| Crystal | Symmetry | System | Method | Result | observed |
|---|---|---|---|---|---|
| CsCl-type RuGa | - | -0.75% biaxial strain parallel to (001) | SCAN | density of states within about 0.2 eV of the Fermi level 0.803 states/eV per atom; mean Fermi velocity 5.281 10⁵ m/s; energy relative to the unstrained cell 1.217 meV/atom; mean in-plane stress, positive in tension -2.580 GPa | - |
| CaRu2S5O | No. 8 | - | DFT (PBEsol) | density of states within about 0.2 eV of the Fermi level 0.369 states/eV per atom | - |
| LaY3Ag2 | P4/mmm | +2.4% uniaxial strain along [110] | HSE06 hybrid DFT | density of states within about 0.2 eV of the Fermi level 0.918 states/eV per atom; energy relative to the unstrained cell 2.858 meV/atom; uniaxial stress, positive in tension 1.454 GPa | - |
| Nb (niobium) | No. 227 | - | DFT (PBEsol) | density of states within about 0.2 eV of the Fermi level 0.987 states/eV per atom; shear modulus (Hill average) 49.88 GPa; Young's modulus (Hill average) 137.2 GPa; elastic constant C11 253.1 GPa; elastic constant C12 147.8 GPa; elastic constant C44 48.10 GPa | Nb (Im-3m): shear modulus = 37.7 GPa, Young's modulus = 110 GPa (polycrystal, 293 K, cast niobium) |
| Mn2Al | I4/mmm | +0.5% biaxial strain in the (110) plane | optPBE-vdW | density of states within about 0.2 eV of the Fermi level 0.966 states/eV per atom; mean Fermi velocity 2.053 10⁵ m/s; energy relative to the unstrained cell 0.669 meV/atom; mean in-plane stress, positive in tension 1.964 GPa | - |
| orthorhombic nickel monosilicide | No. 62 | - | DFT-LDA | density of states within about 0.2 eV of the Fermi level 0.278 states/eV per atom | - |
| ZrCu2Sn | No. 194 | - | OFR2 | density of states within about 0.2 eV of the Fermi level 0.226 states/eV per atom | - |
| Sc2Cu4SiGeC2 | Amm2 | - | r2SCAN+rVV10 | density of states within about 0.2 eV of the Fermi level 0.399 states/eV per atom | - |